With r²SCAN+rVV10, we obtain for the TiSi2 (010) [Cmcm]/TaNi2 (001) interface an interface separation energy of 4.16 J/m^2, a d_min (film–substrate) of 2.16 Å and a work function difference (TiSi2 minus TaNi2) of -1.00 eV.